[r²SCAN] O6Te2Zr in P21 (remark: without LO-TO splitting): top optical phonon = 864 cm-1
[HSE] Ba3F2O5Sc2 in I4/mmm (remark: without LO-TO splitting): top optical phonon = 705 cm-1
[r²SCAN] GeHfNdO8Ta in C2 (remark: without LO-TO splitting): top optical phonon = 804 cm-1
[r²SCAN] Sc2TiO5 in P1 (remark: without LO-TO splitting): top optical phonon = 786 cm-1
[r²SCAN] HfGeO4 in I41md (remark: without LO-TO splitting): top optical phonon = 846 cm-1
[r²SCAN0] M-neodymium orthotantalate (remark: without LO-TO splitting): top optical phonon = 843 cm-1
[r²SCAN] neodymium aluminum oxide (NdAlO3) in Imma (remark: without LO-TO splitting): top optical phonon = 776 cm-1
[r²SCAN] AlFS in P42/mmc (remark: without LO-TO splitting): top optical phonon = 628 cm-1
[HSE] gasparite-(La) (lanthanum orthoarsenate) (remark: without LO-TO splitting): top optical phonon = 886 cm-1
[r²SCAN+U] BaO8P2V in C2/m (remark: without LO-TO splitting): top optical phonon = 1168 cm-1
[r²SCAN+U] B2HfNiO6 in R-3 (remark: without LO-TO splitting): top optical phonon = 1243 cm-1
[HSE] Ca2ErTaO6 in Pc (remark: without LO-TO splitting): top optical phonon = 766 cm-1
[r²SCAN] eulytine (bismuth orthosilicate) (remark: without LO-TO splitting): top optical phonon = 984 cm-1
[r²SCAN] GdSn22SbO48 in Cmm2 (remark: without LO-TO splitting): top optical phonon = 775 cm-1
[r²SCAN] melilite-type O7Pb2Si2Zn (remark: without LO-TO splitting): top optical phonon = 1047 cm-1
[HSE] strontium metatantalate (SrTa2O6) in Aea2 (remark: without LO-TO splitting): top optical phonon = 910 cm-1